formula, space group, case, method, remark, result
alpha-SnO, P4/nmm, electrons, r²SCAN + SOC, "The undoped crystal's own electrons and holes change the coefficient by 10 μV/K or more up to 10¹⁹ per cm³ at 300 K, up to 10¹⁹ at 600 K and up to 10²⁰ at 900 K, and the second set's often at heavier doping and lower temperature too. Those values hang on the gap, and on giving electrons and holes the same relaxation time. r2SCAN usually makes a gap too narrow. HSE06 gives these bands a gap of 0.27 eV", 600 K Seebeck coefficient when doped to 1e+18 carriers per cubic centimeter -91 μV K⁻¹; 600 K Seebeck coefficient when doped to 1e+19 carriers per cubic centimeter -103 μV K⁻¹; 600 K Seebeck coefficient when doped to 1e+20 carriers per cubic centimeter -110 μV K⁻¹
PdSnS3, C2/m, electrons, r²SCAN + SOC, -, 600 K Seebeck coefficient when doped to 1e+18 carriers per cubic centimeter -571 μV K⁻¹; 600 K Seebeck coefficient when doped to 1e+19 carriers per cubic centimeter -374 μV K⁻¹; 600 K Seebeck coefficient when doped to 1e+20 carriers per cubic centimeter -191 μV K⁻¹; 600 K Seebeck coefficient when doped to 1e+21 carriers per cubic centimeter -85 μV K⁻¹
MgP4, P21/c, electrons, r²SCAN + SOC, "The undoped crystal's own electrons and holes change the coefficient by 10 μV/K or more up to 10¹⁸ per cm³ at 900 K, and the second set's often at heavier doping and lower temperature too. Those values hang on the gap, and on giving electrons and holes the same relaxation time. r2SCAN usually makes a gap too narrow. HSE06 gives these bands a gap of 1.20 eV", 600 K Seebeck coefficient when doped to 1e+18 carriers per cubic centimeter -569 μV K⁻¹; 600 K Seebeck coefficient when doped to 1e+19 carriers per cubic centimeter -374 μV K⁻¹; 600 K Seebeck coefficient when doped to 1e+20 carriers per cubic centimeter -188 μV K⁻¹; 600 K Seebeck coefficient when doped to 1e+21 carriers per cubic centimeter -48 μV K⁻¹
monoclinic BiBaO₃, C2/m, conduction electrons, HSE06 + SOC, -, 600 K Seebeck coefficient when doped to 1e+18 carriers per cubic centimeter -435 μV K⁻¹; 600 K Seebeck coefficient when doped to 1e+19 carriers per cubic centimeter -279 μV K⁻¹; 600 K Seebeck coefficient when doped to 1e+20 carriers per cubic centimeter -130 μV K⁻¹
marcasite-type RuAs₂, -, conduction electrons, HSE06 + SOC, -, 600 K Seebeck coefficient when doped to 1e+18 carriers per cubic centimeter -598 μV K⁻¹; 600 K Seebeck coefficient when doped to 1e+19 carriers per cubic centimeter -400 μV K⁻¹; 600 K Seebeck coefficient when doped to 1e+20 carriers per cubic centimeter -210 μV K⁻¹; 600 K Seebeck coefficient when doped to 1e+21 carriers per cubic centimeter -75 μV K⁻¹
Rb₂P₃, Fmmm, conduction electrons, r²SCAN + SOC, "The undoped crystal's own electrons and holes change the coefficient by 10 μV/K or more up to 10¹⁸ per cm³ at 900 K, and the second set's often at heavier doping and lower temperature too. Those values hang on the gap, and on giving electrons and holes the same relaxation time. r2SCAN usually makes a gap too narrow. HSE06 gives these bands a gap of 1.35 eV", 600 K Seebeck coefficient when doped to 1e+18 carriers per cubic centimeter -556 μV K⁻¹; 600 K Seebeck coefficient when doped to 1e+19 carriers per cubic centimeter -360 μV K⁻¹; 600 K Seebeck coefficient when doped to 1e+20 carriers per cubic centimeter -182 μV K⁻¹; 600 K Seebeck coefficient when doped to 1e+21 carriers per cubic centimeter -83 μV K⁻¹
diaspore (AlO₂H), Pnma, p-type transport, HSE06 + SOC, -, 600 K Seebeck coefficient when doped to 1e+18 carriers per cubic centimeter 734 μV K⁻¹; 600 K Seebeck coefficient when doped to 1e+19 carriers per cubic centimeter 536 μV K⁻¹; 600 K Seebeck coefficient when doped to 1e+20 carriers per cubic centimeter 340 μV K⁻¹; 600 K Seebeck coefficient when doped to 1e+21 carriers per cubic centimeter 159 μV K⁻¹
SrV2O6, C222, electrons, r²SCAN + SOC, -, 600 K Seebeck coefficient when doped to 1e+18 carriers per cubic centimeter -764 μV K⁻¹; 600 K Seebeck coefficient when doped to 1e+19 carriers per cubic centimeter -565 μV K⁻¹; 600 K Seebeck coefficient when doped to 1e+20 carriers per cubic centimeter -367 μV K⁻¹; 600 K Seebeck coefficient when doped to 1e+21 carriers per cubic centimeter -172 μV K⁻¹
ZrSnF6, Fm-3m, holes, r²SCAN + SOC, -, 600 K Seebeck coefficient when doped to 1e+18 carriers per cubic centimeter 677 μV K⁻¹; 600 K Seebeck coefficient when doped to 1e+19 carriers per cubic centimeter 479 μV K⁻¹; 600 K Seebeck coefficient when doped to 1e+20 carriers per cubic centimeter 285 μV K⁻¹; 600 K Seebeck coefficient when doped to 1e+21 carriers per cubic centimeter 117 μV K⁻¹
ErLiGe, P-62m, p-type transport, r²SCAN + SOC, "The undoped crystal's own electrons and holes change the coefficient by 10 μV/K or more up to 10²⁰ per cm³ at 300 K, up to 10²⁰ at 600 K and up to 10²¹ at 900 K, and the second set's often at heavier doping and lower temperature too. Those values, of which some even have their sign reversed, hang on the overlap, and on giving electrons and holes the same relaxation time. r2SCAN can close a real gap. In the DFT code and without spin-orbit coupling, HSE06 gives these bands no gap", 600 K Seebeck coefficient when doped to 1e+18 carriers per cubic centimeter -30 μV K⁻¹; 600 K Seebeck coefficient when doped to 1e+19 carriers per cubic centimeter -27 μV K⁻¹; 600 K Seebeck coefficient when doped to 1e+20 carriers per cubic centimeter 8 μV K⁻¹; 600 K Seebeck coefficient when doped to 1e+21 carriers per cubic centimeter 60 μV K⁻¹
MoBa₃O₆, C2/m, p-type transport, HSE06 + SOC, -, 600 K Seebeck coefficient when doped to 1e+18 carriers per cubic centimeter 690 μV K⁻¹; 600 K Seebeck coefficient when doped to 1e+19 carriers per cubic centimeter 492 μV K⁻¹; 600 K Seebeck coefficient when doped to 1e+20 carriers per cubic centimeter 299 μV K⁻¹; 600 K Seebeck coefficient when doped to 1e+21 carriers per cubic centimeter 144 μV K⁻¹
CuAu-I ordered In₀.₅Ga₀.₅As, P-4m2, p-type transport, HSE06 + SOC, -, 600 K Seebeck coefficient when doped to 1e+18 carriers per cubic centimeter 526 μV K⁻¹; 600 K Seebeck coefficient when doped to 1e+19 carriers per cubic centimeter 337 μV K⁻¹; 600 K Seebeck coefficient when doped to 1e+20 carriers per cubic centimeter 172 μV K⁻¹; 600 K Seebeck coefficient when doped to 1e+21 carriers per cubic centimeter 69 μV K⁻¹
CrYO₄F, C2/m, p-type transport, r²SCAN + SOC, "The holes are so heavy that they may hop rather than move in bands, which the calculation assumes", 600 K Seebeck coefficient when doped to 1e+18 carriers per cubic centimeter 808 μV K⁻¹; 600 K Seebeck coefficient when doped to 1e+19 carriers per cubic centimeter 610 μV K⁻¹; 600 K Seebeck coefficient when doped to 1e+20 carriers per cubic centimeter 411 μV K⁻¹; 600 K Seebeck coefficient when doped to 1e+21 carriers per cubic centimeter 208 μV K⁻¹
BiY₃O₇, P-1, p-type transport, HSE06 + SOC, -, 600 K Seebeck coefficient when doped to 1e+18 carriers per cubic centimeter 768 μV K⁻¹; 600 K Seebeck coefficient when doped to 1e+19 carriers per cubic centimeter 570 μV K⁻¹; 600 K Seebeck coefficient when doped to 1e+20 carriers per cubic centimeter 372 μV K⁻¹; 600 K Seebeck coefficient when doped to 1e+21 carriers per cubic centimeter 181 μV K⁻¹
monoclinic VInO₄, C2/m, p-type transport, HSE06 + SOC, -, 600 K Seebeck coefficient when doped to 1e+18 carriers per cubic centimeter 751 μV K⁻¹; 600 K Seebeck coefficient when doped to 1e+19 carriers per cubic centimeter 552 μV K⁻¹; 600 K Seebeck coefficient when doped to 1e+20 carriers per cubic centimeter 355 μV K⁻¹; 600 K Seebeck coefficient when doped to 1e+21 carriers per cubic centimeter 171 μV K⁻¹
CaSO4, P6422, holes, HSE06 + SOC, -, 600 K Seebeck coefficient when doped to 1e+18 carriers per cubic centimeter 756 μV K⁻¹; 600 K Seebeck coefficient when doped to 1e+19 carriers per cubic centimeter 557 μV K⁻¹; 600 K Seebeck coefficient when doped to 1e+20 carriers per cubic centimeter 360 μV K⁻¹; 600 K Seebeck coefficient when doped to 1e+21 carriers per cubic centimeter 170 μV K⁻¹